Computed values

According to r2SCAN+rVV10, the reaction O-[C8H11O2Si]* + MoCl5 → O-MoCl4* + [C8H11O2Si]Cl at a full inhibitor layer of trimethoxy(phenyl)silane (bound by SiPh(OMe)3 + H* → SiC8H11O2* + CH4O; 2.1 per nm²), less one molecule per cell, on amorphous SiO$_{2}$ with 4.1 OH per 100 Å² of surface (lateral cell area: 1.45 nm²) (remark: not checked against measurements; one patch of a glass that a learned potential made; the reference layer relaxed to a lower form; the slab has a lower form) has a transition-state energy (relative to the separated reactants) of 1.31 eV, an activation barrier (from the adsorbed state) of 2.49 eV, a reaction energy (from the separated reactants to the adsorbed products) of 0.04 eV and a reaction energy (from the separated reactants to the separated products) of 0.44 eV.
At the LAK ΔSCF on r2SCAN geometries level, an O atom (of a hydroxyl; neighbours Ga at 1.88 Å (which has 5 O), In at 2.21 Å (6 O); H at 0.971 Å; 0.97 Å from the defect) at interstitial H (charge +1; as a hydroxyl; nearest metals Ga at 2.4 Å, In at 2.4 Å, Zn at 2.5 Å, Ga at 2.6 Å and Ga at 2.9 Å) in amorphous In-Ga-Zn oxide (In:Ga:Zn = 2:3:1) (remark: a learned potential made the glass; without the cell's charged background, about 0.2 eV higher per unit of positive charge) shows a core-level O 1s binding-energy shift (relative to its element's mean in the defect-free film) of 1.93 eV.